compound	space group	system	functional	CBM depth below vacuum [eV]	measured
trigonal BiScMoO6	P-31c, #163	(11-24) surface plane, top layer O, then O and BiScMoO2, from the bulk band edges	HSE06	4.93	-
orthorhombic Sr2Fe3O3Se2	Pbam, #55	(110) surface plane, top layer Fe, then O, from the bulk band edges	r²SCAN	3.49	-
monoclinic molybdic oxide	Pc, #7	(10-1) surface plane, top layer a half layer of O, then 2 O and Mo2O, from the bulk band edges	HSE06	6.47	MoO3 (Pnma): electron affinity 6.4 eV
monoclinic AgAlGe2O6	C2/c, #15	(110) surface plane, top layer O, then Ag, from the bulk band edges	HSE06	5.75	-